tetragonal Ti2NbC2N (#107) | r²SCAN+SOC | density of states N(E) averaged over approximately EF ± 0.4 eV: 0.324 states/eV per atom
monoclinic ordered In1.5Al0.5NAs (#6) | r²SCAN+SOC | density of states N(E) averaged over approximately EF ± 0.4 eV: 0.092 states/eV per atom
cubic TiMn2 (#227), neutral Mn monovacancy, 24-atom cell | r²SCAN (remark: doubtful) | density of states N(E) averaged over approximately EF ± 0.4 eV: 0.803 states/eV per atom | spin polarization around the Fermi energy: 15.27 % | net spin magnetic moment per cell: 17.86 Bohr magnetons | maximum spin magnetic moment on a single atom: 2.566 Bohr magnetons
tetragonal SrMgHfPt2 (#119) | MVS | density of states N(E) averaged over approximately EF ± 0.4 eV: 0.584 states/eV per atom
tetragonal NbMo2Pt (#131) | HSE06 | density of states N(E) averaged over approximately EF ± 0.4 eV: 0.892 states/eV per atom
tetragonal Cs2AgPbCl6 (#87), neutral antisite Ag on the Pb sublattice, 40-atom cell | PBEsol | density of states N(E) averaged over approximately EF ± 0.4 eV: 0.218 states/eV per atom
tetragonal Hf4ZrCN4 (#107), neutral C self-interstitial, 50-atom cell | r²SCAN | density of states N(E) averaged over approximately EF ± 0.4 eV: 0.250 states/eV per atom
monoclinic ordered IrPt3Ge0.5Si3.5 (#6), neutral Pt self-interstitial, 32-atom cell | optB86b-vdW | density of states N(E) averaged over approximately EF ± 0.4 eV: 0.212 states/eV per atom
tetragonal RuPt8 (#139) | HISS | density of states N(E) averaged over approximately EF ± 0.4 eV: 0.890 states/eV per atom
tetragonal Cr2B (#140), substitutional Cl on the B site, 1 in 8 | SG4 | density of states N(E) averaged over approximately EF ± 0.4 eV: 0.871 states/eV per atom
ScFeSi (P4/nmm), Cu substituting for Fe, 1 in 8 | HSE06 | density of states N(E) averaged over approximately EF ± 0.4 eV: 0.416 states/eV per atom
tetragonal V5Se4 (#87) | r²SCAN+SOC | density of states N(E) averaged over approximately EF ± 0.4 eV: 0.712 states/eV per atom